{"compound": "B2 CoFe", "space_group": "Pm-3m", "system": "neutral v_Co, 32-atom cell, Fe-rich", "method": "r²SCAN", "defect formation energy [eV]": 1.56}
{"compound": "Ti5Rh", "space_group": "P4/mmm", "system": "V substituting for Ti (next to 1 Rh and 12 Ti), 1 in 20", "method": "HSE06", "ΔE_sub [eV]": 0.11}